Computed values

r2SCAN on r2SCAN+rVV10 geometries predicts that a surface Cu atom (bonded to 8 Cu, and to Mg of the adsorbate; level with the adsorbate-free surface's top heavy atom; one of 4 alike) beside reacted MgCp2 (split into C5H5Mg (on Cu) and C5H5 (on Cu)) on pristine Cu(100) (θ = 0.99 nm⁻²) (remark: other products may be lower) has a Bader charge of Cu (ground state) of -0.18 e, a Bader charge of Cu (with the core hole, counting its charge) of 0.27 e and a range of the initial-state Cu 2p3/2 shifts over the like atoms (highest less lowest) of 0.06 eV.